DFT results

compound	case	theory	remark	oxygen-17 quadrupolar coupling C_Q [MHz]
low-density amorphous structure of InGaZnO₄ at 5.53 grams per cubic centimetre	O atom (bonded to 2 In and 1 Zn; to 3 In and 1 Zn without the defect; 2.68 Å from the defect) at an O vacancy (charge 0; the missing O was bonded to 4 In; nearest metals In at 2.0 Å, In at 2.1 Å, In at 2.5 Å, In at 2.5 Å and Ga at 3.5 Å)	HSE06 on r²SCAN geometries	such values missed their lab check; a learned potential made the glass	4.80